Computed values

[r²SCAN+SOC] CsK₂Tl₃F₆ (No. 12): valence spin splitting = 0.00 meV, valence spin splitting coefficient α = 0.00 eV Å, conduction spin splitting = 0.00 meV, conduction spin splitting coefficient α = 0.00 eV Å
[r²SCAN+SOC] SrO₂ (No. 15): valence spin splitting = 0.00 meV, valence spin splitting coefficient α = 0.00 eV Å, conduction spin splitting = 0.00 meV, conduction spin splitting coefficient α = 0.00 eV Å
[r²SCAN+SOC] Ca₂ZnMoO₆ (No. 14): valence spin splitting = 0.00 meV, valence spin splitting coefficient α = 0.00 eV Å, conduction spin splitting = 0.00 meV, conduction spin splitting coefficient α = 0.00 eV Å
[r²SCAN+SOC] K₄GaCl₅ (No. 87): valence spin splitting = 0.00 meV, valence spin splitting coefficient α = 0.00 eV Å, conduction spin splitting = 0.00 meV, conduction spin splitting coefficient α = 0.00 eV Å
[r²SCAN+SOC] La₄B₆O₁₅ (No. 15): valence spin splitting = 0.00 meV, valence spin splitting coefficient α = 0.00 eV Å, conduction spin splitting = 0.00 meV, conduction spin splitting coefficient α = 0.00 eV Å
[r²SCAN+SOC] BaMgTe₂ (No. 62): valence spin splitting = 0.00 meV, valence spin splitting coefficient α = 0.00 eV Å, conduction spin splitting = 0.00 meV, conduction spin splitting coefficient α = 0.00 eV Å
[r²SCAN+SOC] SrPbTe₂ (No. 166): valence spin splitting = 0.00 meV, valence spin splitting coefficient α = 0.00 eV Å, conduction spin splitting = 0.00 meV, conduction spin splitting coefficient α = 0.00 eV Å
[r²SCAN+SOC] high-temperature LiBH₄: valence spin splitting = 0.00 meV, conduction spin splitting = 0.00 meV
[r²SCAN+SOC] ordered Hg₀.₅Zn₀.₅Te (No. 26): valence spin splitting = 0.00 meV, valence spin splitting coefficient α = 0.40 eV Å, conduction spin splitting = 0.00 meV, conduction spin splitting coefficient α = 0.54 eV Å
[r²SCAN+SOC] Cs₂CuBr₅ (No. 107): valence spin splitting = 14 meV, valence spin splitting coefficient α = 0.15 eV Å, conduction spin splitting = 18 meV
[r²SCAN+SOC] C₁₂H₁₄N₂S₆ (No. 2): valence spin splitting = 0.00 meV, valence spin splitting coefficient α = 0.00 eV Å, conduction spin splitting = 0.00 meV, conduction spin splitting coefficient α = 0.00 eV Å
[r²SCAN+SOC] C12H18Cl3NO2Si2Ti (P-1): valence spin splitting = 0.00 meV, valence spin splitting coefficient α = 0.00 eV Å, conduction spin splitting = 0.00 meV, conduction spin splitting coefficient α = 0.00 eV Å